DFT results

Compound	Space group	System	Functional	Remark	Result
PtCu₃	#221	-1.5% uniaxial strain along [110]	r2SCAN-L	doubtful	mean Fermi velocity 5.496 10⁵ m/s
Hf₂MoGa₂	#127	-	r2SCAN meta-GGA	-	energy of formation -0.47 eV per atom
RbTaCl₆	#166	-	DFT (PBEsol)	-	mean electron mass 1.74 electron masses
Ti3Nb3Pd2	R32	-	PBEsol+SOC	-	density of states within about 0.2 eV of the Fermi level 0.806 states/eV per atom
C₁₆H₆S₆	#15	at 3 GPa	r2SCAN+D3(BJ)	-	longest distance from S to its first shell of neighbours 1.740 Å; change in volume -12.46 %
Rb2CaMgSb2	P-4m2	-	DFT (PBEsol)	-	mean electron mass 0.16 electron masses
LaFAt₂	#160	-	HSE06+D3	-	lattice constant a 4.316 Å; lattice constant c 24.88 Å; density 7.172 g/cm³; mean distance to the nearest neighbour 2.948 Å
Sr₂GeO₄	#14	-	MACE-MPA-0 (machine-learned potential)	-	energy of formation -2.67 eV per atom